[LDA] Ni6 Pt1 [R-3, No. 148]: density of states within about 0.4 eV of the Fermi energy = 1.625 states/eV per atom, DOS spin polarization near E_F = -51.23 %, largest single-site spin moment (m_max) = 0.611 μ_B
[PBEsol] Ti3Co3Ge2Si [P-62m], Ru substituting for Co, 11.1% Ru: density of states within about 0.4 eV of the Fermi energy = 0.768 states/eV per atom, DOS spin polarization near E_F = 1.67 %, largest single-site spin moment (m_max) = 0.313 μ_B
[PBEsol] Ag2 Ca3 P4 Zn2 [P-3m1, No. 164], Na_Ca defect (next to 3 Ag, 6 P and 3 Zn), 1 in 9: density of states within about 0.4 eV of the Fermi energy = 0.082 states/eV per atom
[BEEF-vdW] NiPS [Pca21]: density of states within about 0.4 eV of the Fermi energy = 0.576 states/eV per atom
[PBEsol] Ca1 Ga4 Sr1 [F-43m, No. 216], Sr_Ca⁰ defect, 48-atom cell (remark: doubtful): density of states within about 0.4 eV of the Fermi energy = 0.534 states/eV per atom
[r²SCAN] Cu3 O2 S3 Sr2 [Imm2, No. 44]: density of states within about 0.4 eV of the Fermi energy = 0.429 states/eV per atom
[LDA] Bi1 Te3 Y4 [I4/mmm, No. 139], Bi_Te⁰ defect (site 1 of 2), 40-atom cell (remark: doubtful: the average over energy may be far from the value at the Fermi level itself, and can even change the other way): density of states within about 0.4 eV of the Fermi energy = 0.527 states/eV per atom
[LDA] Se3 Te5 Zr4 [Pm, No. 6]: density of states within about 0.4 eV of the Fermi energy = 0.310 states/eV per atom